First-principles data

Crystal; Space group; Case; Functional; Remark; Result
indium selenide InSe; C2/m, monoclinic; +2% [100] uniaxial strain; HSE06+D3; -; "strain energy Es 2.487 meV atom⁻¹; uniaxial stress (tension positive) 1.325 GPa"
Mg-Ru-Cu compound Mg2RuCu; P4/mmm, tetragonal; ε_biax = +1% in the (110) plane; PET-OMat-S (machine-learned potential); -; "strain energy Es 1.559 meV atom⁻¹; average in-plane stress (tensile positive) 1.656 GPa"
C6Al2Cl10N2S4; P-1, triclinic; +1% [001] uniaxial strain; rVV10; -; "strain energy Es 0.054 meV atom⁻¹; uniaxial stress (tension positive) 0.063 GPa"
Ga8As3Sb5; P3m1; +1.5% shear strain between [11-20] and [1-100]; DFT-PBEsol; -; "strain energy Es 0.642 meV atom⁻¹; shear stress τ 0.522 GPa"
NbRbCs2OF5; I4mm, tetragonal; ε_biax = +1% in the (100) plane; SevenNet-0 (machine-learned potential); -; "strain energy Es 0.443 meV atom⁻¹; average in-plane stress (tensile positive) 0.314 GPa"
ordered Sn0.25Ge0.5Si0.25Se2; P-4, tetragonal; ε_biax = -1% in the (100) plane; MACE-MPA-0 (machine-learned potential); -; "strain energy Es 0.781 meV atom⁻¹; average in-plane stress (tensile positive) -0.430 GPa"
TiNiCu2; P21/m; +0.5% biaxial strain in the (001) plane; PET-OMAD-S (machine-learned potential); -; "strain energy Es 0.511 meV atom⁻¹; average in-plane stress (tensile positive) 1.331 GPa"
HfNiGe2; Pmn21; +3% biaxial strain in the (100) plane, other dimensions held; PET-OMAD-S (machine-learned potential); -; "strain energy Es 20.79 meV atom⁻¹; average in-plane stress (tensile positive) 6.500 GPa"
A15 Cr3Si; -; ε_biax = +1% in the (001) plane; DFT (r2SCAN); doubtful; strain energy Es 4.002 meV atom⁻¹
strontium copper fluoride Sr2CuF6; Cmce, orthorhombic; +0.5% [100] uniaxial strain; PET-OMat-S (machine-learned potential); -; "strain energy Es 0.111 meV atom⁻¹; uniaxial stress (tension positive) 0.458 GPa"
Pd20AgAu3; I4/mmm; +2.4% uniaxial strain along [110], other dimensions held; EAM (force field); -; "strain energy Es 5.476 meV atom⁻¹; uniaxial stress (tension positive) 4.666 GPa"
ordered PtSe0.125S0.875; P1, triclinic; ε = +1.6% along [010], all other strain components zero; GFN1-xTB (tight binding); -; "strain energy Es 2.309 meV atom⁻¹; uniaxial stress (tension positive) 2.543 GPa"
indium gallium aluminum antimonide InGa4Al2Sb7; R3m, rhombohedral; ε_biax = -4.5% in the (0001) plane; DFT (r2SCAN); -; "strain energy Es 49.32 meV atom⁻¹; average in-plane stress (tensile positive) -6.228 GPa"
Hf-Nb-Pt compound Hf3Nb3Pt2; Pmm2, orthorhombic; ε = -4.5% along [010], all other strain components zero; PET-OMAD-S (machine-learned potential); -; "strain energy Es 35.68 meV atom⁻¹; uniaxial stress (tension positive) -14.97 GPa"
tetradymite-type Bi2Te2Se; -; -0.75% [1-100] uniaxial strain; r²SCAN+D3(BJ); -; "strain energy Es 0.336 meV atom⁻¹; uniaxial stress (tension positive) -0.428 GPa"
Al4Ga3P6As; R3m, rhombohedral; +3.6% (0001) biaxial strain, out-of-plane dimension fixed; MACE-MPA-0 (machine-learned potential); -; "strain energy Es 34.08 meV atom⁻¹; average in-plane stress (tensile positive) 6.637 GPa"
Hf3ZrPd4Ge4; Pm; -1% biaxial strain in the (001) plane; hybrid DFT (HSE06); -; "strain energy Es 3.241 meV atom⁻¹; average in-plane stress (tensile positive) -3.091 GPa"
Ta2Nb2VN5; P-6m2; -3% biaxial strain in the (0001) plane; PET-OMAD-S (machine-learned potential); -; "strain energy Es 41.45 meV atom⁻¹; average in-plane stress (tensile positive) -22.96 GPa"
ordered Ba0.5Sr0.5Bi2O6; C2/m, monoclinic; ε_biax = -0.8% in the (001) plane; DFT-PBEsol; -; "strain energy Es 0.782 meV atom⁻¹; average in-plane stress (tensile positive) -0.755 GPa"
CaRhCl6; R-3; +1.12% shear strain between [0001] and [11-20]; PET-MAD-S 1.6 (machine-learned potential); -; "strain energy Es 0.190 meV atom⁻¹; shear stress τ 0.212 GPa"
ordered Mg0.25Zn0.75O; Pm, monoclinic; +1.5% [001] uniaxial strain; rigid-ion Morse (force field); -; "strain energy Es 0.796 meV atom⁻¹; uniaxial stress (tension positive) 1.464 GPa"
indium tin oxide InSnO3; P-31m, trigonal; -2.4% (0001) biaxial strain, out-of-plane dimension fixed; PBEsol+D3; -; "strain energy Es 13.95 meV atom⁻¹; average in-plane stress (tensile positive) -5.738 GPa"
Cs3RhF6; C2/m; -1% uniaxial strain along [010]; DFT-PBEsol; -; "strain energy Es 0.185 meV atom⁻¹; uniaxial stress (tension positive) -0.224 GPa"
Zr3TiSe8; Cmmm; +3% uniaxial strain along [010], other dimensions held; DFT-PBEsol; -; "strain energy Es 9.988 meV atom⁻¹; uniaxial stress (tension positive) 4.181 GPa"